compound; symmetry; system; method; remark; defect formation energy [eV]
Zn4P6N12Se; I-43m; neutral selenium-on-phosphorus antisite defect (SeP), relative to the pure elements, supercell of 46 atoms; r2SCAN+D3(BJ)-ATM; -; 7.96
SnBa3N; P6_3/mmc; neutral nitrogen vacancy (VN), relative to the pure elements, supercell of 30 atoms; PET-OMat-S (machine-learned potential); -; 0.51
NiCo7Fe8; I4/mmm; neutral cobalt vacancy (VCo) (site 4 of 4), relative to the pure elements, supercell of 32 atoms; r2SCAN+rVV10; doubtful: it includes the strain energy of another functional's geometry; 2.04
Pd5Ti2; P-1; neutral palladium vacancy (VPd) (next to 9 Pd and 3 Ti), 28-atom cell, Pd-rich growth conditions; DFT-PBEsol; -; 1.88
Zn5PtLa6; C2/m; neutral platinum-on-zinc antisite defect (PtZn) (next to 8 La), relative to the pure elements, supercell of 36 atoms; DFT-r2SCAN; -; -1.89
BaSc2HfO6; Pmc21; neutral Sc vacancy, 40-atom cell, from the pure elements; PET-OMat-S (machine-learned potential); -; 11.47
RuRhAl12; Amm2; neutral B interstitial, 28-atom cell, from the pure elements; DFT-r2SCAN; -; 1.27
ordered Sn0.0625Si0.4375Ge0.5; Amm2; neutral tin-on-silicon antisite defect (SnSi) (site 2 of 4), relative to the pure elements, supercell of 32 atoms; PET-MAD-S 1.6 (machine-learned potential); -; 0.31
SnAl2CdO6; P-3m1; neutral oxygen vacancy (VO) (next to 1 Al), relative to the pure elements, supercell of 30 atoms; SevenNet-l3i5+D3(BJ) (machine-learned potential); -; 2.20
AgY5Mg4; P4/mmm; neutral magnesium vacancy (VMg) (8-fold site), relative to the pure elements, supercell of 40 atoms; PET-OMAD-S (machine-learned potential); -; 1.26
W3Nb13; Amm2; neutral tungsten vacancy (VW) (next to 7 Nb and 1 W), 32-atom cell, Nb-rich growth conditions; r2SCAN+SOC; doubtful: it includes the strain energy of another functional's geometry; 2.81
Ni3PdCa2As4; P-4m2; neutral nickel vacancy (VNi) (4-fold site), relative to the pure elements, supercell of 30 atoms; BEEF-vdW; doubtful: it includes the strain energy of another functional's geometry; 0.57
Cu2Ag; I4/mmm; neutral silver vacancy (VAg), 27-atom cell, Cu-rich growth conditions; r2SCAN+D4; doubtful: it includes the strain energy of another functional's geometry; 1.23
PtSeTe; P3m1; neutral Se-on-Pt antisite (site 2 of 5), 45-atom cell, from the pure elements; HSE06+D3(BJ); doubtful: it includes the strain energy of another functional's geometry; 1.78
CoRuY2Si2; P-4m2; neutral hydrogen in an interstitial position (H_i), relative to the pure elements, supercell of 24 atoms; WC; doubtful: it includes the strain energy of another functional's geometry; -0.81
ordered Mg0.75Cd0.25Se; P-43m; neutral selenium vacancy (VSe), relative to the pure elements, supercell of 32 atoms; SevenNet-l3i5 (machine-learned potential); -; 3.65